DFT results

LAK on r2SCAN geometries gives an O atom (bonded to 2 In and 1 Ga; 3.53 Å from the defect) at an O vacancy (charge 0; the missing O was bonded to 2 In and 1 Zn; nearest metals In at 1.7 Å, In at 2.0 Å, Zn at 2.6 Å, Ga at 3.4 Å and Ga at 3.7 Å) in InGaZnO$_4$ with an amorphous structure (remark: such values missed their lab check; a learned potential made the glass) a C_Q(¹⁷O) of 5.11 MHz.